Compound; Symmetry; Theory; Volume [Å³/atom]
Hf2RuAl3; P63/mmc; SevenNet-0 (machine-learned potential); 16.8